- adsorbed Au atom on an isolated WS2 monolayer (2H polytype) with both in-plane lattice constants expanded by 4%: r²SCAN+rVV10 with spin–orbit coupling (remark: its spin or shape changed in this method; such values missed their lab check) transition level ε(+1/0) measured from the VBM 0.06 eV, transition level ε(+1/0) measured down from the CBM 0.93 eV, (+1/0) transition level referenced to vacuum -5.62 eV
- indium gallium zinc oxide InGaZnO4 [P2/m], P incorporated on the O sublattice, ordered cations, at the O site with nearest neighbours 3 In + 1 Zn (d_avg = 2.12 Å), spin moment 1 μB in the +4 charge state and 0 μB in the +3 charge state: DD-r²SCAN (remark: it has rearranged away from the named sites; one charge is never the lowest (negative U); an unsure charge correction) transition level ε(+4/+3) measured from the VBM 2.54 eV, transition level ε(+4/+3) measured down from the CBM 1.54 eV
- ferroelectric LiTaO3 [R3c], Mg incorporated on the Ta sublattice: DFT-HSE06 (remark: the carriers may be the host's own; a charge may not be stable; the host's gap is unsure) transition level ε(+3/+1) measured from the VBM 0.93 eV, transition level ε(+3/+1) measured down from the CBM 4.56 eV
- Y substitutional at the Mo site of freestanding single-layer 2H-MoSe2: dielectric-dependent range-separated hybrid r²SCAN (remark: such values missed their lab check) transition level ε(-1/-2) measured from the VBM 2.00 eV, transition level ε(-1/-2) measured down from the CBM 0.44 eV, (-1/-2) transition level referenced to vacuum -3.99 eV
- monoclinic HfO2 [P21/c], As on O's site, on the O site with 4 Hf neighbours at a mean 2.20 Å, net spin 0 μB at charge +5 and 1 μB at charge +4, in a metastable form at charge +5: DFT-HSE06 (remark: it has rearranged away from the named sites; one charge is never the lowest (negative U); an unsure charge correction) transition level ε(+5/+4) measured from the VBM 1.55 eV, transition level ε(+5/+4) measured down from the CBM 4.17 eV
- Mo atom inserted into amorphous GeSe2, averaged over the lowest-energy site in each cell: HSE06 on r²SCAN geometries (remark: not checked against measurements; a learned potential made the glass; the guest binds to a flaw of the glass in some cells) transition level ε(+2/+1) measured from the VBM 0.09 eV, transition level ε(+1/0) measured from the VBM 0.67 eV
- Ru atom inserted into amorphous LaAlO3, averaged over the lowest-energy site in each cell: DD-PBE0 on r²SCAN geometries (remark: not checked against measurements; a learned potential made the glass) transition level ε(+4/+3) measured from the VBM 2.05 eV, transition level ε(+3/+2) measured from the VBM 2.76 eV, transition level ε(+2/+1) measured from the VBM 3.48 eV, transition level ε(+1/0) measured from the VBM 4.28 eV, transition level ε(0/-1) measured from the VBM 4.59 eV
- beta-Si3N4 [P63/m], As incorporated on the N sublattice, Wyckoff position 6h, coordinated by 3 Si at 1.74 Å on average: DD-RSH-CAM (remark: a charge may not be stable; the carriers may be the host's own) transition level ε(+4/+3) measured from the VBM 0.29 eV, transition level ε(+4/+3) measured down from the CBM 6.59 eV, transition level ε(+3/+2) measured from the VBM 0.38 eV, transition level ε(+3/+2) measured down from the CBM 6.50 eV
- substrate-free 1L 2H-MoTe2 containing an intralayer Co interstitial: r²SCAN+rVV10 with spin–orbit coupling (remark: such values missed their lab check) transition level ε(0/-1) measured from the VBM 0.81 eV, transition level ε(0/-1) measured down from the CBM 0.22 eV, (0/-1) transition level referenced to vacuum -4.13 eV, transition level ε(-1/-2) measured from the VBM 1.94 eV, transition level ε(-1/-2) measured down from the CBM -0.91 eV, (-1/-2) transition level referenced to vacuum -3.00 eV
- N on O's site in amorphous In-Ga-Zn oxide (In:Ga:Zn = 2:1:2), at an O site originally bonded to Ga at 1.82 Å, In at 2.17 Å, In at 2.27 Å, In at 2.31 Å: DFT-r2SCAN (remark: a learned potential made the glass; not checked against measurements, and a related check on crystals missed; one site in one model) transition level ε(+1/-1) measured from the VBM 0.21 eV
- indium aluminum nitride InAl7N8 [Cm], P interstitial, ordered alloy: DFT-HSE06 (remark: a lower state may be missing; the guest may have taken a host atom's site; an unsure finite-size correction; the host's gap may be too narrow; this method missed its lab check) transition level ε(+5/+3) measured from the VBM 1.30 eV, transition level ε(+5/+3) measured down from the CBM 3.25 eV
- substitutional Mn on the W site next to Se vacancy in freestanding 2H-WSe2 monolayer: r²SCAN+rVV10 with spin–orbit coupling (remark: such values missed their lab check) transition level ε(+1/0) measured from the VBM -0.27 eV, transition level ε(+1/0) measured down from the CBM 1.68 eV, (+1/0) transition level referenced to vacuum -5.36 eV, transition level ε(0/-1) measured from the VBM 0.95 eV, transition level ε(0/-1) measured down from the CBM 0.46 eV, (0/-1) transition level referenced to vacuum -4.14 eV
- Cu2O [Pn-3m], Pt on Cu's site: DFT-HSE06 (remark: not converged with the cell's size; spin-orbit coupling matters here, and is left out; less sure for a partly filled d or f shell) transition level ε(+1/0) measured from the VBM 0.19 eV, transition level ε(+1/0) measured down from the CBM 1.85 eV
- YAl3N4 [Cm], Cr on Y's site, an ordered alloy: r²SCAN with HSE06 band edges (remark: less sure for a partly filled d or f shell; the host's gap may be too narrow; this method missed its lab check) transition level ε(+2/+1) measured from the VBM 1.02 eV, transition level ε(+2/+1) measured down from the CBM 2.69 eV, transition level ε(+1/0) measured from the VBM 2.56 eV, transition level ε(+1/0) measured down from the CBM 1.15 eV, transition level ε(0/-1) measured from the VBM 3.40 eV, transition level ε(0/-1) measured down from the CBM 0.31 eV
- rhombohedral BaTiO3 [R3m], Cr incorporated on the Ba sublattice: DFT-HSE06 (remark: less sure for a partly filled d or f shell; a charge may not be stable; the host's gap is unsure; this method missed its lab check) transition level ε(+4/+3) measured from the VBM 0.20 eV, transition level ε(+4/+3) measured down from the CBM 4.08 eV
- P_S point defect in suspended monolayer 1T-HfS2: r²SCAN+rVV10 with spin–orbit coupling (remark: such values missed their lab check) transition level ε(+2/+1) measured from the VBM -0.31 eV, transition level ε(+2/+1) measured down from the CBM 1.87 eV, (+2/+1) transition level referenced to vacuum -6.95 eV, transition level ε(+1/-1) measured from the VBM 0.31 eV, transition level ε(+1/-1) measured down from the CBM 1.25 eV, (+1/-1) transition level referenced to vacuum -6.33 eV